Computed values

HSE06 run on BaBiSe2F in No. 129, +1.5% uniaxial strain along [110] finished: conduction-band effective mass = 0.16 m_e
PET-OMat-S (machine-learned potential) run on SrCo6As2 in P4/mmm (remark: without LO-TO splitting) finished: maximum zone-center phonon frequency (no LO-TO splitting) = 277 1/cm